Simulation summary

Formula, Symmetry, Method, Result
Co3CuAl4, P2/m, DFT (PBEsol), mean atomic volume 11.9 Å^3/atom
LiAlS2 (lithium aluminum disulfide), R-3m, HSE06 hybrid DFT, mass per unit volume 2.105 g/cm^3; mean nearest-neighbour distance 2.287 angstrom; lattice constant a 3.556 angstrom; unit-cell edge length c 21.18 angstrom; mean distance between the lithium site and the 2 closest atoms 2.240 angstrom